Computed values

calcium aluminum germanide (Ca<sub>7</sub>Al<sub>4</sub>Ge<sub>6</sub>) in C2/m, monoclinic
functional: r2SCAN
mean atomic volume: 24.3 A^3/atom

cesium bismuth oxide (Cs<sub>3</sub>Bi<sub>5</sub>O<sub>9</sub>) in P31m, trigonal, (10-10)-oriented surface
functional: r²SCAN+rVV10
surface energy σ: 0.40 J m⁻²

Mn<sub>2</sub>GeO<sub>6</sub>(11-22) surface in P-31m, trigonal
functional: r2SCAN
surface energy σ: 1.27 J m⁻²

gadolinium oxide (Gd<sub>3</sub>O<sub>4</sub>) in P-3m1, trigonal
functional: r2SCAN
maximum on-site magnetic moment: 6.87 Bohr magnetons
saturation magnetization: 0.00 T
E(lowest non-FM order) − E(FM): -14 meV per magnetic atom

RbNa<sub>2</sub>LiSc<sub>4</sub>O<sub>8</sub> in R-3m, rhombohedral
functional: HSE06
theoretical E<sub>g</sub>^dir: 5.77 eV
theoretical SOC-corrected band gap: 5.11 eV
crystallographic density D<sub>x</sub>: 3.86 g/cm³
energy relative to the most stable decomposition products: 24 meV per atom

Si<sub>5</sub>O(AsO<sub>4</sub>)<sub>6</sub> in P-31c, trigonal
functional: r2SCAN
crystallographic density D<sub>x</sub>: 3.41 g/cm³
energy relative to the most stable decomposition products: 54 meV per atom
atomization energy per atom: 5.01 eV per atom

calcium hafnium oxide (Ca<sub>2</sub>HfO<sub>3</sub>) in P6<sub>3</sub>/mmc, hexagonal
functional: r2SCAN
formation energy: -2.96 eV per atom

strontium beryllium arsenide (SrBe<sub>2</sub>As<sub>2</sub>) in Pnma, orthorhombic
functional: r2SCAN
modulus of rigidity (G): 49 GPa
Young's modulus (Y): 120 GPa

barium calcium tungsten oxide (BaCa<sub>7</sub>W<sub>8</sub>O<sub>32</sub>) in P-4, tetragonal
functional: r²SCAN, Reuss's bound at 300 K
Reuss bulk modulus K<sub>R</sub> at 300 K (r2SCAN): 73.6 GPa

cobalt aluminum germanide (Co<sub>5</sub>Al<sub>3</sub>Ge<sub>2</sub>) in R-3m, rhombohedral
functional: r2SCAN
crystallographic density D<sub>x</sub>: 7.49 g/cm³
energy relative to the most stable decomposition products: 50 meV per atom
atomization energy per atom: 4.53 eV per atom
electronic DOS g(E<sub>F</sub>): 0.29 per eV per atom

InPaN2 in R3m
functional: r2SCAN
formation energy: -1.02 eV per atom

Mn<sub>13</sub>Ge<sub>2</sub>I<sub>24</sub> in P-1, triclinic
functional: r²SCAN+U+rVV10
modulus of rigidity (G): 9 GPa
Young's modulus (Y): 23 GPa